ωB97X-D3(BJ) run on gaseous dmae⁻, singlet, anion of: 2-dimethylaminoethoxyl radical finished: Hirshfeld charge on each CH3 group = -0.02 e, Hirshfeld charge on the N atom = -0.19 e, least positive Hirshfeld charge on one CH2 group = -0.16 e, most positive Hirshfeld charge on one CH2 group = -0.05 e, Hirshfeld charge on the O atom = -0.57 e
ωB97X-D3(BJ) run on gaseous Me2O, name: dimethyl ether finished: Hirshfeld charge on each CH3 group = 0.09 e, Hirshfeld charge on the O atom = -0.19 e
ωB97X-D3(BJ) run on gaseous Hdmae⁺, doublet, cation of: 2-dimethylaminoethanol finished: Hirshfeld charge on each CH3 group = 0.28 e, Hirshfeld charge on the N atom = 0.10 e, least positive Hirshfeld charge on one CH2 group = 0.16 e, most positive Hirshfeld charge on one CH2 group = 0.19 e, Hirshfeld charge on the OH group = -0.02 e, Hirshfeld spin population on each CH3 group = 0.12
ωB97X-D3(BJ) run on gaseous CH3CHFCH3, name: 2-fluoropropane finished: Hirshfeld charge on each CH3 group = 0.03 e, Hirshfeld charge on the CH group = 0.07 e, Hirshfeld charge on the F atom = -0.12 e
ωB97X-D3(BJ) run on gaseous Me2NNH2⁺, doublet, cation of: 1,1-dimethylhydrazine finished: Hirshfeld charge on each CH3 group = 0.27 e, Hirshfeld charge on the N atom that bears no H = 0.06 e, Hirshfeld charge on the NH2 group = 0.39 e, Hirshfeld spin population on each CH3 group = 0.07, Hirshfeld spin population on the N atom that bears no H = 0.48, Hirshfeld spin population on the NH2 group = 0.38
ωB97X-D3(BJ) run on gaseous MeC≡CMe, name: 2-butyne finished: Hirshfeld charge on each CH3 group = 0.10 e, Hirshfeld charge on each C atom that bears no H = -0.10 e
ωB97X-D3(BJ) run on gaseous Me2CO⁺, doublet, cation of: acetone finished: Hirshfeld charge on each CH3 group = 0.32 e, Hirshfeld charge on the C atom that bears no H = 0.25 e, Hirshfeld charge on the O atom = 0.12 e, Hirshfeld spin population on each CH3 group = 0.12, Hirshfeld spin population on the C atom that bears no H = 0.06, Hirshfeld spin population on the O atom = 0.71
ωB97X-D3(BJ) run on gaseous Htriaz, name: 1,3-diisopropyltriazene finished: Hirshfeld charge on each CH3 group = 0.01 e, least positive Hirshfeld charge on one CH group = 0.04 e, most positive Hirshfeld charge on one CH group = 0.06 e, least positive Hirshfeld charge on one N atom that bears no H = -0.13 e, most positive Hirshfeld charge on one N atom that bears no H = -0.06 e, Hirshfeld charge on the NH group = 0.03 e